r2SCAN predicts that Ti4H5 (No. 111) has a magnetization M of 0.00 μB/atom.
r2SCAN+rVV10 gives CrAsTe3 (No. 166) (remark: the magnetic order is undecided) a maximum on-site magnetic moment of 3.24 Bohr magnetons, a magnetic polarization J of 0.00 T and a ferromagnetic stabilization energy relative to the lowest competing magnetic order of -0.6 meV per magnetic atom.
r2SCAN gives HgPbF6 (No. 174) a magnetization M of 0.00 μB/atom.
r2SCAN+U+rVV10 gives WI2Cl2 (No. 12) a theoretical density of 5.53 g/cm^3 and an energy above the lowest-energy combination of other phases of 65 meV/atom.
r2SCAN gives KTl2AlF6 (Fm-3m) a theoretical density of 6.04 g/cm^3, an energy above the lowest-energy combination of other phases of -6 meV/atom and a cohesion energy of 4.35 eV atom⁻¹.
r2SCAN predicts that double perovskite Ca2MnReO6 (P21/c) has a theoretical density of 5.92 g/cm^3 and a cohesion energy of 5.70 eV atom⁻¹.
r2SCAN predicts that Ba2Zr5O9 (P4/mmm) has a theoretical density of 6.14 g/cm^3, an energy above the lowest-energy combination of other phases of 114 meV/atom, a cohesion energy of 6.85 eV atom⁻¹ and a N(E_F) of 0.22 per eV per atom.
LDA gives Fe4ReTi3 (No. 229) an atomic volume of 12.1 Å^3/atom.
r2SCAN predicts that NiYAs (No. 216) has a theoretical smallest direct gap of 1.25 eV.
r2SCAN predicts that D024 Ni3Ti (non-spin-polarized) has a formation enthalpy of -0.47 eV atom⁻¹. Measurements on Ni3Ti (D024, P63/mmc) find a formation enthalpy of -140 kJ/mol.
PBE predicts that TaInSr2O6 (No. 225) has a theoretical density of 6.71 g/cm^3, an energy above the lowest-energy combination of other phases of 44 meV/atom and a cohesion energy of 5.87 eV atom⁻¹.
r2SCAN gives PdK2C2 (No. 164) a formation enthalpy of -0.06 eV atom⁻¹.
HSE06 predicts that PdCs2I4 (No. 123) has a theoretical E_gap of 1.87 eV.
r2SCAN+rVV10 predicts that TiTeI (No. 12) (remark: the magnetic order is undecided) has a maximum on-site magnetic moment of 0.92 Bohr magnetons, a magnetic polarization J of 0.13 T, an absolute value of the spin polarization at E_F of 100 % and a ferromagnetic stabilization energy relative to the lowest competing magnetic order of 1 meV per magnetic atom.
r2SCAN gives GdGa2 (P6/mmm) a shear modulus of 63 GPa and a Young modulus of 150 GPa.
HSE06 predicts that ScSbO4 (No. 119) has a magnetization M of 0.00 μB/atom.